First-principles data

Cs3Ag2I2Br3 [I4/mmm] was studied in r²SCAN+rVV10, where its Ag–Br nearest-neighbor distance equals 2.63 Å, its Ag–I nearest-neighbor distance equals 2.93 Å and its Cs–Br nearest-neighbor distance equals 3.41 Å.
Within r²SCAN+rVV10, K2SnBi2 [C2/m] is found to have a Sn–Bi nearest-neighbor distance of 3.01 Å and a K–Bi nearest-neighbor distance of 3.56 Å.
Within r²SCAN, Hf3Cu4Si4 [Immm] is found to have a Cu–Si nearest-neighbor distance of 2.32 Å and a Hf–Si nearest-neighbor distance of 2.76 Å.
Within r²SCAN, Ta4Mo3Mn [P4/mmm] is found to have a Ta–Mn nearest-neighbor distance of 2.70 Å and a Ta–Mo nearest-neighbor distance of 2.76 Å.
KLiBe2Cl6 [R-3] was studied in r²SCAN+rVV10, where its Be–Cl nearest-neighbor distance equals 1.92 Å, its Li–Cl nearest-neighbor distance equals 2.57 Å and its K–Cl nearest-neighbor distance equals 3.08 Å.
Within r²SCAN, Au$_2$Zn$_2$Al [No. 59] is found to have an Au–Zn nearest-neighbor distance of 2.58 Å and an Au–Al nearest-neighbor distance of 2.59 Å.
Within r²SCAN+U, SnNbMoO$_6$ [No. 102] is found to have a Nb–O nearest-neighbor distance of 1.97 Å, a Sn–O nearest-neighbor distance of 2.06 Å and a Mo–O nearest-neighbor distance of 2.11 Å.
ScAu$_2$Sb [No. 123] was studied in r²SCAN, where its Au–Au nearest-neighbor distance equals 2.93 Å and its Sc–Sb nearest-neighbor distance equals 2.93 Å.
ferric phosphate (FePO$_4$) [No. 82] was studied in r²SCAN+U, where its P–O nearest-neighbor distance equals 1.53 Å and its Fe–O nearest-neighbor distance equals 1.87 Å.
FeZn$_3$ [No. 123] was studied in r²SCAN, where its Fe–Fe nearest-neighbor distance equals 2.62 Å and its Zn–Zn nearest-neighbor distance equals 2.62 Å.
Within r²SCAN, La$_2$BiO$_5$ [No. 5] is found to have a Bi–O nearest-neighbor distance of 2.12 Å and a La–O nearest-neighbor distance of 2.26 Å.
Within r²SCAN, V$_2$CoIr$_9$ [No. 123] is found to have a V–Ir nearest-neighbor distance of 2.64 Å, an Ir–Ir nearest-neighbor distance of 2.68 Å and a Co–Ir nearest-neighbor distance of 2.69 Å.
GaSnF4 [C2/m] was studied in r²SCAN, where its Ga–F nearest-neighbor distance equals 1.85 Å and its Sn–F nearest-neighbor distance equals 2.12 Å.
RbPdIrO6 [P312] was studied in r²SCAN, where its Ir–O nearest-neighbor distance equals 1.90 Å, its Pd–O nearest-neighbor distance equals 1.98 Å and its Rb–O nearest-neighbor distance equals 2.87 Å.
Within r²SCAN, NaLaMgH$_6$ [No. 143] is found to have a Mg–H nearest-neighbor distance of 1.94 Å, a Na–H nearest-neighbor distance of 2.36 Å and a La–H nearest-neighbor distance of 2.39 Å.
SrPb5Br12 [C2/m] was studied in r²SCAN+rVV10, where its Pb–Br nearest-neighbor distance equals 3.04 Å and its Sr–Br nearest-neighbor distance equals 3.04 Å.